{"compound": "amorphous indium-zinc oxide (2:1 In:Zn)", "system": "In atom (bonded to 5 O at 2.07 to 2.20 Å), defect-free quenched configuration #5", "method": "HSE06 on r2SCAN geometries", "remark": "such values missed their lab check, which had only other elements; a learned potential made the glass", "¹¹⁵In NQCC (C_Q) [MHz]": 175}
{"compound": "diamond(111), with one H on each top C atom, after replacing 4.6 H per nm² by Cl", "system": "cell area 0.88 nm²", "method": "r2SCAN+rVV10", "initial mean Bader charge of surface C later bonded to 1 added Cl [e]": 0.02, "mean Bader charge of surface C bonded to 1 added Cl, after modification [e]": 0.09, "dbb(C–C), mean over intact back bonds, before modification, surface C bonded to 1 added Cl [Å]": 1.532, "average length of the unbroken C–C back bonds after surface modification, for surface C atoms with 1 added Cl attached [Å]": 1.534}
{"compound": "gaseous HfCl4", "system": "name: hafnium tetrachloride", "method": "binary-encounter-Bethe (BEB) theory on G0W0 levels//ωB97X-D3(BJ)", "remark": "not checked against measurements", "total electron impact ionisation cross-section at 15 eV [Å²]": 1.96, "total electron impact ionisation cross-section at 20 eV [Å²]": 6.40, "total electron impact ionisation cross-section at 30 eV [Å²]": 12.0, "total electron impact ionisation cross-section at 50 eV [Å²]": 16.3, "total electron impact ionisation cross-section at 70 eV [Å²]": 17.0, "total electron impact ionisation cross-section at 100 eV [Å²]": 16.3}
{"compound": "5-layer stack of BN in Ab Bc Ab Ba Cb stacking", "system": "bottom-up stacking notation, uppercase anions", "method": "optB86b-vdW", "remark": "not checked against measurements; this method probably binds layers somewhat too strongly", "binding energy per pair of adjacent layers [meV Å⁻²]": 25.48}
{"compound": "the aqueous cleavage of the Ge-N bond of Ge(OH)3-NHGeH3 (a cluster model of germanium oxynitride) by water", "system": "3 further explicit waters, in pure water, associative path", "method": "r2SCAN-D4/SMD//B3LYP-D4", "remark": "this method missed its lab check", "Gibbs free energy of activation ΔG‡ at 25 °C for the greatest climb from the reactants or any previously reached minimum [kJ/mol]": 34.1, "log10 k (Eyring, per bond, k in s⁻¹, 25 °C, pure water)": 6.8}
{"compound": "conversion of NH2OH and SiH4 to SiH3(ONH2) and H2 in an aqueous medium", "system": "1 M undissociated species in pure water, implicit solvent only", "method": "ωB97M-V/SMD//B3LYP-D4", "remark": "checked against only a few measurements", "Gibbs free energy change for the reaction at 25 °C [kJ/mol]": -45.6, "ΔE_elec of reaction [kJ/mol]": -44.9}
{"compound": "gaseous Ge(MeCp)", "system": "name: (methylcyclopentadienyl)germanium", "method": "ωB97M-V//ωB97X-D3(BJ)", "remark": "not checked against measurements", "adiabatic ionization energy [eV]": 4.82}
{"compound": "orthorhombic Hf0.5Zr0.5O2(100) slab supported on non-crystalline SiO2", "system": "O atom (bonded to 2 Zr at 2.08 to 2.41 Å and 2 Hf at 2.16 to 2.30 Å; 2.3 Å from the defect's centre; 5.2 Å into the orthorhombic Hf0.5Zr0.5O2 from the interface) at an O vacancy (charge +2; 4.5 Å into the orthorhombic Hf0.5Zr0.5O2 from the interface) in a stack", "method": "r2SCAN ΔSCF on HSE06 geometries", "remark": "atoms' shifts narrowly missed their lab check; one small model of the interface; the alloy is an ordered stand-in; includes a wider rearrangement of the stack", "O 1s CLS referenced to the mean line inside the orthorhombic Hf0.5Zr0.5O2 without the defect [eV]": 0.83}
{"compound": "amorphous indium-gallium oxide (2:1 In:Ga)", "system": "In atom (bonded to 6 O and 1 H; to 7 O without the defect; 2.31 Å from the defect) at an O vacancy with one H 4.1 Å away (charge -1; as H on metal; the missing O was bonded to 1 In and 2 Ga; the metals nearest to the vacant site are In at 1.6 Å, In at 1.6 Å, In at 2.9 Å, In at 3.2 Å and Ga at 3.5 Å)", "method": "HSE06 on r2SCAN geometries", "remark": "such values missed their lab check, which had only other elements; a learned potential made the glass; metals trap two of the electrons, and in HSE06 such forms are almost never as stable as charge +1", "¹¹⁵In NQCC (C_Q) [MHz]": 204}
{"compound": "Mo on the Co sublattice at the coincidence-matched interface of Si-terminated CoSi2(111) and bilayer graphene", "system": "solute coverage of one atom per 1.10 nm², surface unit cells matched 3:7, relative rotation 10.9°, 0.1% and 0.1% strain on graphene", "method": "RPBE+D4", "remark": "the same calculation in r2SCAN missed its lab check; an idealized interface, with no sites tried inside the graphene; a lower, rearranged form isn't counted", "free-surface minus interface segregation energy per solute atom (Rice-Wang, negative = embrittling), with the solute on the CoSi2 fracture surface [eV]": 0.06}
{"compound": "hydroxylated α-cristobalite SiO2(101) (single silanols, 4.9 OH/nm²)", "system": "band of the Si-O stretch of OH bonded to Si (2 modes per cell) at the reacting site after the step Ge-O-H* + Hf(NMe2)4 → Ge-O-Hf(NMe2)3* + HNMe2 (earlier: GeCl4 binds at O-H and loses Cl as HCl, then H2O replaces the grafted group's Cl with OH, releasing HCl (three times)), simulation cell of 1.6 nm²", "method": "rev-vdW-DF2", "remark": "not checked against measurements; the product may have lower forms", "surface-normal component of the infrared intensity per cell [km/mol]": 75}
{"compound": "CoH(PF3)4* → CoH(PF3)3* + PF3* on Si-terminated CoSi2(111) with 16.1 preadsorbed Si atoms/nm²", "system": "A = 1.49 nm²", "method": "harmonic transition-state theory on RPBE//rev-vdW-DF2", "remark": "the barrier may be too high, as the path starts above the reactants' lowest state; the saddle is mainly another motion than the bond's breaking; may be too fast, as any rise to the separated fragments isn't counted; the reactant is unbound in this method, so this means little", "log₁₀ of the forward rate constant kf (s⁻¹) at 200 °C": -5.3, "log₁₀ of the forward rate constant kf (s⁻¹) at 300 °C": -2.4, "log₁₀ of the forward rate constant kf (s⁻¹) at 400 °C": -0.3}
{"compound": "molybdenum disulfide", "system": "Mo primary knock-on atom (PKA), polytype 2H, knock-on atom with 6 bonds to S, 150-atom box at 0 K, r2SCAN+rVV10 cell parameters, knock-on direction roughly 3° from [-1010] and 38° away from heading toward a bonded neighbor, S atom 1.9 Å ahead lying 1.5 Å off the launch axis, initial kinetic energy 42.8 eV, one simulation", "method": "RPBE on r2SCAN geometries", "remark": "not checked against measurements", "excess potential energy ΔE_pot over the pristine lattice at the trajectory's highest-energy snapshot [eV]": 32.49}
{"compound": "strontium-doped Hf0.25Zr0.75O2 in the polar Pca2_1 phase, Sr on 6.25% of cation sites with compensating V_O on 3.12% of O sites", "system": "0 GPa, Zr23Hf7Sr2O62 quasirandom supercell, single configuration", "method": "HSE06", "remark": "not checked against measurements", "lattice constant a [Å]": 5.287, "b [Å]": 5.060, "lattice parameter c [Å]": 5.129}
{"compound": "gas-phase ion-pair formation e⁻ + PCl2(hmds) → PCl2⁻ + hmds⁺ (rearranged) + e⁻", "system": "hmds: bis(trimethylsilyl)amido", "method": "r2SCAN-D4//ωB97X-D3(BJ)", "remark": "not checked against measurements", "0 K thermochemical threshold energy [eV]": 7.69}
{"compound": "cubic zinc sulfide", "system": "H–Al defect pair (H_i–Al_Zn), ground-state configuration in each charge state", "method": "HSE06", "remark": "the pair may not be bound; not checked against measurements", "relaxation volume for q = +2, EF at the VBM [Å3]": 18.7, "trace of the relaxation volume tensor for q = +2, EF at the CBM [Å3]": 39.0, "lowest (most negative or least positive) strain derivative of the formation energy among defect orientations, (001) biaxial tension, charge state +2, Fermi level at the valence band maximum [meV/%]": -85, "max. slope of formation energy vs. (001) biaxial tensile strain across orientational variants of the defect, q = +2, EF = VBM [meV/%]": -66, "strain derivative of the defect formation energy for uniaxial stress along [110] (tensile strain positive), charge state +2, EF at the VBM, minimum over defect orientations [meV/%]": -59, "strain coefficient of the formation energy (tension positive) for uniaxial loading along [110] with free lateral relaxation, most positive over orientations, charge +2, Fermi level at EV [meV/%]": -27}